Simulation summary

DFT (r2SCAN) predicts that Ir3PdGe4 in Pm has a shear elastic modulus of 75.1 GPa, an E-modulus of 197 GPa, a Poisson's ratio of 0.31, a density of 12.9 g/cm^3, a modulus of hydrostatic compression of 174 GPa and a Ranganathan–Ostoja-Starzewski anisotropy index of 0.45. DFT (r2SCAN) predicts that Ba2SrAl2Sn2 in Immm has a Ba 5p PDOS per atom integrated over occupied states of 6.0, a Ba 5p-band center vs. E_F (occupied states) of -14.31 eV, an Al 3p PDOS per atom integrated over occupied states of 2.6, an Al 3p-band center vs. E_F (occupied states) of -2.52 eV, a Sn 5s PDOS per atom integrated over occupied states of 1.5 and a Sn 5s-band center vs. E_F (occupied states) of -7.37 eV.